crystal	space group	system	functional	remark	surface energy [J/m²]
bismuth indium sulfide BiInS2	R-3m, No. 166	(10-14) surface plane	r2SCAN+rVV10	perhaps lowered by a distortion	0.25
titanium tin oxide Ti2Sn3O10	Pca21, No. 29	(100) surface plane	r2SCAN meta-GGA	-	1.38
Lu2BC2(110)	I4/mmm, No. 139	-	GGA-PBEsol	-	1.36
GeSi3(110)	Pna21, No. 33	-	r2SCAN meta-GGA	-	1.29
platinum aluminum oxide Pt7Al3O6	R-3m, No. 166	(10-14) surface plane	r2SCAN meta-GGA	-	1.54
TlHg3Cd3GeSb3Se12	R3	(11-20) surface	r2SCAN+rVV10	may be polar	0.51
nickel dichromate(001)	P-1, No. 2	-	r2SCAN+U	-	0.26
Ge2As3P	Cm	(112) surface	r2SCAN meta-GGA	-	0.50